Simulation summary

Ge4SSe7Sn4 in P1
functional: MACE-MPA-0 (machine-learned potential)
remark: doubtful: it includes the strain energy of another functional's geometry
excess enthalpy over a mechanical mixture of P21/c SnGeS2 and P21/c SnGeSe2: 3.095 meV per atom